According to Stillinger-Weber (force field), Cd2Hg2S3Te in P3m1 has a Voigt–Reuss–Hill shear modulus of 25.38 GPa, a VRH-averaged elastic modulus E of 66.48 GPa, a C<sub>11</sub> of 93.06 GPa, a C<sub>12</sub> of 42.92 GPa, a C<sub>13</sub> of 38.32 GPa and a C<sub>33</sub> of 99.17 GPa.
According to HSE06@PBE, zinc blende SiC ([001], [110] shear strain component = +4.5%) has a computed E<sub>g</sub> of 2.0 eV. Experimentally, unstrained SiC (β (cubic, 3C), F-43m) has a band gap of 2.3 eV.